{"formula": "boron nitride (BN)", "sg": "F-43m", "case": "v_N–C_N center, charge +1, spin 1/2, about Cs symmetry, nucleus: B with 4 N at 1.55 to 1.60 Å, 2.41 Å from the atom with the most spin, mean of 2 alike", "xc": "r²SCAN on HSE06 geometries", "remark": "in a test radical the isotropic part was over 25% off the all-electron value", "isotropic ¹¹B hyperfine coupling a [MHz]": 6.11, "axial ¹¹B hyperfine coupling b (A∥ = a + 2b) [MHz]": 0.87}